gas-phase reaction e + LuH₂ → LuH + H⁺ + 2e
functional: CCSD(T)//ωB97X-D3(BJ)
remark: not checked against measurements
thermodynamic energy threshold E_thr at 0 K: 15.76 eV

gas-phase ion-pair formation e⁻ + AsMe2(SMe) → AsMe(SMe)⁺ + CH3⁻ + e⁻
functional: PBE0-D3(BJ)//ωB97X-D3(BJ)
remark: not checked against measurements
thermodynamic energy threshold E_thr at 0 K: 9.72 eV

gas-phase dissociative ionization e⁻ + AlH2(SMe) → AlH2 + SMe⁺ + 2 e⁻
functional: ωB97M-V//ωB97X-D3(BJ)
remark: not checked against measurements
thermodynamic energy threshold E_thr at 0 K: 13.14 eV

gas-phase dissociative ionization e⁻ + TaCl4(OtBu) → TaCl3(OtBu) + Cl⁺ + 2 e⁻
functional: PBE0-D3(BJ)//ωB97X-D3(BJ)
remark: not checked against measurements
thermodynamic energy threshold E_thr at 0 K: 16.90 eV